First-principles data

Interstitial Ag in zinc-blende GaSb (F-43m) was studied in DD-RSH-CAM, where its d_NN(Ag–Ga) at q = +1 equals 2.72 angstrom.